Computed values

When LaGaSe2 (R-3m) is calculated with r²SCAN, the calculated lowest direct bandgap is 2.053 eV. We ran r2SCAN+SOC on Tl2CdGeS4 (I-42m) and found that its calculated lowest direct bandgap is 1.058 eV.